Simulation summary

- Hf2WMo3N6 [P3m1], -2.25% biaxial strain in the (0001) plane: r2SCAN meta-GGA cell volume per atom 10 Å3/atom
- ZrNb4AlN6 [P3m1]: DFT (PBE) density of states N(E) averaged over approximately EF ± 0.4 eV 0.363 states/eV per atom